Computed values

Pt2NiPdSi4 (Pm); AM05 (remark: doubtful: it includes the strain energy of another functional's geometry); energy of formation: -0.68 eV/atom
(010) CoAuInBi surface (Pmn21, no. 31), 7.1 Å film; GGA-PBEsol; mean distance to the nearest neighbour: 2.625 Å; distance between the film's outermost nuclei: 6.851 Å; shortest distance between two atoms: 2.575 Å
Ba3N (P-31m, no. 162), neutral barium monovacancy, 24-atom cell; GGA-PBEsol; density of states within about 0.4 eV of the Fermi level: 0.821 states/eV per atom
LaLuO3, (11-20) slab, about 8 Å thick (on the ordered crystal's own axes), with Y for the outermost La; PBE0@PBE; computed band gap: 4.92 eV
BiSb7Te3Se3 (Cm); DFT-LDA; energy of mixing from Bi8Te3Se3 and Sb8Te3Se3 in the C2/m structure: 9.064 meV/atom
In2AlAs3 (I-4m2), (100) surface, 6.3 Å film; optB88-vdW; ionization energy: 5.07 eV
ZrTiSe4, atomically thin sheet; r2SCAN+SOC; density of states within about 0.4 eV of the Fermi level: 0.132 states/eV per atom
(010) IrTe2 surface (C2/m, no. 12), 4.0 Å film; RPBE; density of states within about 0.2 eV of the Fermi level: 0.631 states/eV per atom
WTeS (C2/m, no. 12), atomically thin sheet, 2 layers; DFT-LDA; electron affinity: 3.99 eV
CuAu-I ordered InGaAs2 (P-4m2), Mg substituting for In, 1 in 8; PET-MAD-S 1.6 (machine-learned potential); substitution energy: -0.14 eV
W4SeS7 (R3m), sheet, 1 layer; rev-vdW-DF2 (remark: doubtful); ionization energy: 5.71 eV
TaSiC2 (P63mc, no. 186); r²SCAN; density of states within about 0.4 eV of the Fermi level: 0.311 states/eV per atom
CdHgTe2 (P-4m2, no. 115); DFT-LDA; highest zone-centre vibration of the computed cell: 155.0 cm⁻¹
HfPt3S3Se5 (Pm, no. 6), atomically thin sheet, 2 layers; PBE+D3(BJ) (remark: doubtful); ionization energy: 5.12 eV
Li2S (Immm, no. 71), chlorine on the sulfur site, under +3.6% of biaxial strain in the (110) plane, 1 in 16; r²SCAN (remark: doubtful); net spin moment of the cell: 0.001 μB; largest spin moment on one atom: 0.000 μB
(11-20) In2Ga2AlSb5 surface (R3m, no. 160), 6.8 Å film; revTPSS; electron affinity: 4.58 eV